bare W(110), reaction MoOF4 → MoF4* + O* at a full inhibitor layer of acetylacetone (enol) (bound by Hacac → C5H7O2* + ½ H2; 2.7 per nm²), 1.48 nm² cell, gas at 10 Pa by transition-state theory on r²SCAN+rVV10 (remark: not checked against measurements; from a constrained structure, not a true saddle; the adsorbed precursor is ionized, so this holds only at about one per cell; the product can fall back, so it assumes a further step that takes 1 s; with estimated vibrations) => log10 of the net rate per site in s⁻¹, ignoring competing reactions (250 °C) -4.0, log10 of the net rate per site in s⁻¹, ignoring competing reactions (400 °C) -3.4, log10 of the net rate per site in s⁻¹, ignoring competing reactions (550 °C) -4.1
methylated a-SiO2 (SiOCH model) with 2.8 Si-CH3 and 1.4 OH per nm², reaction O-H* + TiI4 → O-TiI3* + HI, 10 Pa gas pressure, 1.45 nm² cell by transition-state theory on r²SCAN+rVV10 (remark: this method missed its lab check on sticking probabilities; one patch of a glass that a learned potential made; the slab may have a lower form) => log10 of the net rate per site in s⁻¹, ignoring competing reactions (150 °C) 0.8, log10 of the net rate per site in s⁻¹, ignoring competing reactions (250 °C) 0.4, log10 of the net rate per site in s⁻¹, ignoring competing reactions (350 °C) 0.2, log10 of the net rate per site in s⁻¹, ignoring competing reactions (450 °C) 0.0
OH-terminated amorphous Al2O3 (7.2 OH nm⁻²), reaction [C6H5N]H* + Mo(NtBu)2(NMe2)2 → [C6H5N]Mo(NtBu)2(NMe2)* + HNMe2 (Mo(NtBu)2(NMe2)2 = bis(tert-butylimido)bis(dimethylamido)molybdenum) at a full inhibitor layer of aniline (bound by aniline + OH* → C6H6N* + H2O; 4.5 per nm²), less one molecule per cell,, 10 Pa gas pressure, 1.11 nm² cell by transition-state theory on r²SCAN+rVV10 (remark: not checked against measurements; crowded by its periodic images; one patch of a glass that a learned potential made; the slab has a lower form; with estimated vibrations) => log10 of the net rate per site in s⁻¹, ignoring competing reactions (150 °C) -28.0, log10 of the net rate per site in s⁻¹, ignoring competing reactions (250 °C) -23.7, log10 of the net rate per site in s⁻¹, ignoring competing reactions (350 °C) -20.8
amorphous HfO2 with 6.7 OH per nm², reaction O-[C3H9Si]* + Hf(NMe2)4 → O-Hf(NMe2)3* + [C3H9Si]NMe2 (Hf(NMe2)4 = tetrakis(dimethylamido)hafnium) at a full inhibitor layer of hexamethyldisilazane (bound by SiMe3(NHSiMe3) + H* → SiC3H9* + SiC3H11N; 2.5 per nm²), 1.19 nm² cell, gas at 10 Pa by transition-state theory on rev-vdW-DF2//r²SCAN+rVV10 (remark: not checked against measurements; an unconfirmed saddle; one patch of a glass that a learned potential made; other bonds change too; with estimated vibrations) => log10 of the net rate per site in s⁻¹, ignoring competing reactions (150 °C) -22.8, log10 of the net rate per site in s⁻¹, ignoring competing reactions (250 °C) -20.0, log10 of the net rate per site in s⁻¹, ignoring competing reactions (350 °C) -18.1
OH-terminated amorphous Ta2O5 (4.7 OH nm⁻²), reaction Hf(NEtMe)4 → Hf(NEtMe)3* + NEtMe* (Hf(NEtMe)4 = tetrakis(ethylmethylamido)hafnium), 10 Pa gas pressure, 1.27 nm² cell by transition-state theory on HSE06-D3(BJ)//r²SCAN+rVV10 (remark: r2SCAN+rVV10 missed its lab check on sticking probabilities; crowded by its periodic images; one patch of a glass that a learned potential made; other bonds change too; the product can fall back, so it assumes a further step that takes 1 s; the slab has a lower form; with estimated vibrations) => log10 of the net rate per site in s⁻¹, ignoring competing reactions (150 °C) -3.7, log10 of the net rate per site in s⁻¹, ignoring competing reactions (250 °C) -3.0, log10 of the net rate per site in s⁻¹, ignoring competing reactions (350 °C) -3.8, log10 of the net rate per site in s⁻¹, ignoring competing reactions (450 °C) -5.8
NH2/NH-terminated amorphous Si3N4 (4.3 NH2/nm², 4.3 NH/nm²), reaction pyrrole → NC4H4* + H* (by N-H scission, opening one of the surface's Si-N bonds), 10 Pa gas pressure, 1.16 nm² cell by transition-state theory on HSE06-D3(BJ)//r²SCAN+rVV10 (remark: r2SCAN+rVV10 missed its lab check on sticking probabilities; a lower path may exist; its edge-sharing tetrahedra may be unusually reactive; one patch of a glass that a learned potential made; the product can fall back, so it assumes a further step that takes 1 s; the slab has a lower form) => log10 of the net rate per site in s⁻¹, ignoring competing reactions (150 °C) -7.6, log10 of the net rate per site in s⁻¹, ignoring competing reactions (250 °C) -6.9, log10 of the net rate per site in s⁻¹, ignoring competing reactions (350 °C) -7.8, log10 of the net rate per site in s⁻¹, ignoring competing reactions (450 °C) -8.5
OH-terminated amorphous TiO2 (4.1 OH nm⁻²), reaction [C5H5N]H* + Hf(NMe2)4 → [C5H5N]Hf(NMe2)3* + HNMe2 (Hf(NMe2)4 = tetrakis(dimethylamido)hafnium) at a full inhibitor layer of pyridine (bound by pyridine + H* → C5H6N*; 1.4 per nm²), less one molecule per cell,, 10 Pa gas pressure, 1.46 nm² cell by transition-state theory on rev-vdW-DF2//r²SCAN+rVV10 (remark: not checked against measurements; a higher saddle may lie on the way; a product has no bond to the surface, and might desorb; from a constrained structure, not a true saddle; one patch of a glass that a learned potential made; with estimated vibrations) => log10 of the net rate per site in s⁻¹, ignoring competing reactions (150 °C) 1.1, log10 of the net rate per site in s⁻¹, ignoring competing reactions (250 °C) 1.1, log10 of the net rate per site in s⁻¹, ignoring competing reactions (350 °C) 0.0
clean ruthenium (0001) surface, reaction AlMe3 → AlMe2* + Me* (AlMe3 = trimethylaluminium) at a full inhibitor layer of butanethiol (bound by BuSH → C4H9S* + ½ H2; 5.7 per nm²), 10 Pa gas pressure, 1.57 nm² cell by transition-state theory on rev-vdW-DF2//r²SCAN+rVV10 (remark: not checked against measurements; from a constrained structure, not a true saddle; the inhibitors move aside, over an unknown barrier; the product can fall back, so it assumes a further step that takes 1 s; the top may be a constrained point on the way into the layer; with estimated vibrations) => log10 of the net rate per site in s⁻¹, ignoring competing reactions (150 °C) -21.2, log10 of the net rate per site in s⁻¹, ignoring competing reactions (250 °C) -18.2, log10 of the net rate per site in s⁻¹, ignoring competing reactions (350 °C) -17.5
clean molybdenum (110) surface, reaction MoOCl4 → MoOCl3* + Cl* at a full inhibitor layer of trimethoxy(propyl)silane (bound by Si(nPr)(OMe)3 → SiC5H13O2* + CH2O* + ½ H2; 2.0 per nm²), less one molecule per cell,, 10 Pa gas pressure, 1.54 nm² cell by transition-state theory on optB88-vdW//r²SCAN+rVV10 (remark: not checked against measurements; an upper limit; its electronic state is in doubt; with estimated vibrations) => log10 of the net rate per site in s⁻¹, ignoring competing reactions (250 °C) 4.2, log10 of the net rate per site in s⁻¹, ignoring competing reactions (400 °C) 4.1, log10 of the net rate per site in s⁻¹, ignoring competing reactions (550 °C) 4.1
a-Si2N2O (NH2: 1.7 nm⁻², OH: 3.4 nm⁻², NH: 3.4 nm⁻²), reaction Mo(CO)6 → Mo(CO)5* + CO, 10 Pa gas pressure, 1.18 nm² cell by transition-state theory on r²SCAN+rVV10 (remark: this method missed its lab check on sticking probabilities; its edge-sharing tetrahedra may be unusually reactive; one patch of a glass that a learned potential made; the slab has a lower form) => log10 of the net rate per site in s⁻¹, ignoring competing reactions (150 °C) -7.5, log10 of the net rate per site in s⁻¹, ignoring competing reactions (250 °C) -6.0, log10 of the net rate per site in s⁻¹, ignoring competing reactions (350 °C) -5.0, log10 of the net rate per site in s⁻¹, ignoring competing reactions (450 °C) -4.3
wz-CoO(0001) with 5.7 bridging OH nm⁻², as a model of the native oxide on cobalt, reaction O-H* + HfCl4 → O-HfCl3* + HCl at a full inhibitor layer of butanethiol (bound by BuSH + OH* → C4H9S* + H2O; 5.7 per nm²), less one molecule per cell,, 10 Pa gas pressure, 1.40 nm² cell by transition-state theory on optB88-vdW//r²SCAN+rVV10 (remark: not checked against measurements; from a constrained structure, not a true saddle; the top may be a constrained point on the way into the layer; this method nearly closes the oxide's gap; with estimated vibrations) => log10 of the net rate per site in s⁻¹, ignoring competing reactions (150 °C) -3.2, log10 of the net rate per site in s⁻¹, ignoring competing reactions (250 °C) -2.7, log10 of the net rate per site in s⁻¹, ignoring competing reactions (350 °C) -2.3
clean cobalt (0001) surface, reaction MoCl5 → MoCl4* + Cl* at a full inhibitor layer of 3-hexyne (bound by hexyne → C6H9* + ½ H2; 3.4 per nm²), less one molecule per cell,, 10 Pa gas pressure, 1.47 nm² cell by transition-state theory on r²SCAN+rVV10 (remark: not checked against measurements; no saddle was found; the product can fall back, so it assumes a further step that takes 1 s; the products lie above the transition state; with estimated vibrations) => log10 of the net rate per site in s⁻¹, ignoring competing reactions (250 °C) -2.9, log10 of the net rate per site in s⁻¹, ignoring competing reactions (400 °C) -2.3, log10 of the net rate per site in s⁻¹, ignoring competing reactions (550 °C) -1.9
clean copper (111) surface, reaction [C6H13S]* + Hf(NMe2)4 → NMe2* + [C6H13S]Hf(NMe2)3 (Hf(NMe2)4 = tetrakis(dimethylamido)hafnium) at a full inhibitor layer of hexanethiol (bound by HexSH → C6H13S* + ½ H2; 6.1 per nm²), 10 Pa gas pressure, 1.48 nm² cell by transition-state theory on rev-vdW-DF2//r²SCAN+rVV10 (remark: not checked against measurements; a surface atom is drawn up, over an unknown barrier; an inhibitor lifts off the surface, over an unknown barrier; from a constrained structure, not a true saddle; the final products' energy is unknown; with estimated vibrations) => log10 of the net rate per site in s⁻¹, ignoring competing reactions (150 °C) -41.9, log10 of the net rate per site in s⁻¹, ignoring competing reactions (250 °C) -34.9, log10 of the net rate per site in s⁻¹, ignoring competing reactions (350 °C) -30.1
clean TiN(100) surface, reaction WCl5 → WCl4* + Cl* at a full inhibitor layer of acetic acid (bound by AcOH → C2H3O2* + ½ H2; 5.6 per nm²), 10 Pa gas pressure, 1.78 nm² cell by transition-state theory on rev-vdW-DF2//r²SCAN+rVV10 (remark: not checked against measurements; a higher saddle may lie on the way; a product has no bond to the surface, and might desorb; each molecule is taken to wait as the bound ion; the adsorbed precursor is ionized, so this holds only at about one per cell; the product can fall back, so it assumes a further step that takes 1 s; with estimated vibrations) => log10 of the net rate per site in s⁻¹, ignoring competing reactions (250 °C) -30.9, log10 of the net rate per site in s⁻¹, ignoring competing reactions (400 °C) -27.4, log10 of the net rate per site in s⁻¹, ignoring competing reactions (550 °C) -25.1
Cl/Si(100)-(2×1) at one Cl per dimer atom, reaction Ge2H6 → GeH2(GeH3)* + H* (opening one of the surface's Si-Si bonds), 10 Pa gas pressure, 1.18 nm² cell by transition-state theory on r²SCAN+rVV10 (remark: this method missed its lab check on sticking probabilities; a lower path may exist; the product can fall back, so it assumes a further step that takes 1 s; with estimated vibrations) => log10 of the net rate per site in s⁻¹, ignoring competing reactions (150 °C) -23.2, log10 of the net rate per site in s⁻¹, ignoring competing reactions (250 °C) -18.9, log10 of the net rate per site in s⁻¹, ignoring competing reactions (350 °C) -17.6, log10 of the net rate per site in s⁻¹, ignoring competing reactions (450 °C) -17.0